Calculated properties

When InMg2CuS4 (No. 31) is calculated with r2SCAN+rVV10, the G is 22 GPa and the E-modulus is 60 GPa.

We ran r²SCAN on Al2GeS (No. 122) and found that its atomic volume is 21.8 Å³ per atom.

We ran r²SCAN on Pt2Mn (1 1 2) (No. 141) and found that its vacuum work function is 4.72 eV.

We ran r²SCAN on Hf4ON (No. 14) and found that its magnetization M is 0.00 Bohr magnetons per atom.

We ran r²SCAN on BiErO3 (No. 161) and found that its atomic volume is 15.5 Å³ per atom.

When the (0001) surface of BaCa2MgSi2O8 (P-3) is calculated with r2SCAN+rVV10, the IP is 5.82 eV.

When GaRa3SbO7 (No. 107) is calculated with r²SCAN, the density is 8.50 g/cm^3, the decomposition energy ΔE_d (compound minus competing phases) is 56 meV atom⁻¹ and the atomization energy per atom is 4.84 eV/atom.

When SnTi3O8 (No. 65) is calculated with r2SCAN+rVV10, the atomic volume is 10.8 Å³ per atom.

We ran r2SCAN+rVV10 on Ga2CuAsS2 (No. 119) and found that its formation enthalpy is -0.58 eV/atom.

We ran r2SCAN+rVV10 on BiSnPd2 (No. 59) and found that its magnetization M is 0.00 Bohr magnetons per atom.

When In4Co2Tc (No. 123) is calculated with r²SCAN, the atomic volume is 17.9 Å³ per atom.

We ran r2SCAN+rVV10 on In2AgAsTe2 (No. 9) and found that its magnetization M is 0.00 Bohr magnetons per atom.

When Mg5ZnN4 (Pmmn) is calculated with r2SCAN+rVV10, the atomic volume is 12.1 Å³ per atom.

We ran r²SCAN on Ta5Ba2O9 (No. 123) and found that its root mean square Fermi velocity is 6.34 10⁵ m/s, its plasma frequency for light polarized along a is 3.83 eV, its b-axis plasma frequency is 3.83 eV and its plasma energy along the c direction is 0.99 eV.

We ran r2SCAN+rVV10 on GaInAg2Te4 (No. 82) and found that its density is 5.94 g/cm^3, its decomposition energy ΔE_d (compound minus competing phases) is 1 meV atom⁻¹ and its atomization energy per atom is 3.05 eV/atom.

We ran an optimally tuned hybrid (PBE-based) on GaMgAgSe3 (No. 9) and found that its tuned short-range exact-exchange mixing parameter is 34.7 % and its Wannier spread Ω of the orbital used for tuning is 2.39 Å².